The reaction O-H* + Ru(tmm)(CO)3 → O-Ru(CO)3(tmm·H)* (Ru(tmm)(CO)3 = tricarbonyl(trimethylenemethane)ruthenium) at a full inhibitor layer of butylphosphonic acid (bound by BuPO3H2 + OH* → PC4H10O3* + H2O; 0.7 per nm²) on methylated amorphous SiO2 (a model of SiOCH), with 2.8 Si-CH3 and 1.4 OH per nm² (1.45 nm² cell, gas at 10 Pa) was studied in transition-state theory on r2SCAN+rVV10 (remark: not checked against measurements; one patch of a glass that a learned potential made; the slab may have a lower form; with estimated vibrations), where its Arrhenius activation energy of the reaction from the adsorbed state at 250 °C equals 1.49 eV, its log10 of the prefactor of the reaction from the adsorbed state in s⁻¹ at 250 °C equals 13.1, its log10 of the rate constant from the adsorbed state in s⁻¹ at 250 °C equals -1.3, its log10(k_−1/s⁻¹) for the reverse step at 250 °C equals 3.5 and its log10 of the forward rate per site in s⁻¹ at 250 °C, ignoring the reverse reaction equals -10.0.
The reaction [C2F3O2]* + Mo(CO)6 → [C2F3O2]Mo(CO)5* + CO at a full inhibitor layer of CF3COOH (bound by CF3COOH + NH2* → C2O2F3* + NH3; 3.4 per nm²) on a-Si₃N₄ slab terminated by NH₂ (4.3 nm⁻²) and NH (4.3 nm⁻²) (1.16 nm² cell, gas at 10 Pa) was studied in transition-state theory on rev-vdW-DF2//r2SCAN+rVV10 (remark: not checked against measurements; its edge-sharing tetrahedra may be unusually reactive; one patch of a glass that a learned potential made; the slab has a lower form; with estimated vibrations), where its Arrhenius activation energy of the reaction from the adsorbed state at 250 °C equals 1.37 eV, its log10 of the rate constant from the adsorbed state in s⁻¹ at 250 °C equals -0.5, its log10(k_−1/s⁻¹) for the reverse step at 250 °C equals 10.3 and its log10 of the probability of reaction per gas-surface collision at 250 °C equals -14.2.
The reaction HfCl4 → HfCl3* + Cl* at a full inhibitor layer of (dimethylamino)trimethylsilane (bound by SiMe3(NMe2) + H* → SiC3H9* + C2H7N; 2.5 per nm²) on amorphous HfO₂ with 6.7 OH/nm² (1.19 nm² cell, gas at 10 Pa) was studied in transition-state theory on HSE06-D3(BJ)//r2SCAN+rVV10 (remark: not checked against measurements; a higher saddle may lie on the way; from a constrained structure, not a true saddle; one patch of a glass that a learned potential made; with estimated vibrations), where its Arrhenius activation energy of the reaction from the adsorbed state at 250 °C equals 0.38 eV, its log10 of the rate constant from the adsorbed state in s⁻¹ at 250 °C equals 9.8, its log10(k_−1/s⁻¹) for the reverse step at 250 °C equals 7.3 and its log10 of the forward rate per site in s⁻¹ at 250 °C, ignoring the reverse reaction equals 4.1.
Within transition-state theory on r2SCAN+rVV10, the reaction [C5H7O2]* + Ru(PhEt)(Et-chd) → [C5H7O2]Ru(PhEt)* + Et-chd (Ru(PhEt)(Et-chd) = (1-ethyl-1,4-cyclohexadiene)(ethylbenzene)ruthenium) at a full inhibitor layer of acetylacetone (enol) (bound by Hacac → C5H7O2* + ½ H2; 2.5 per nm²) on bare Ru(0001) (1.57 nm² cell, gas at 10 Pa) (remark: not checked against measurements; from a constrained structure, not a true saddle; the constraint may raise the top; the true top may be higher; with estimated vibrations) is found to have an Arrhenius activation energy of the reaction from the adsorbed state at 250 °C of 2.58 eV, a log10 of the prefactor of the reaction from the adsorbed state in s⁻¹ at 250 °C of 15.0, a log10 of the rate constant from the adsorbed state in s⁻¹ at 250 °C of -9.8 and a log10 of the probability of reaction per gas-surface collision at 250 °C of -20.0.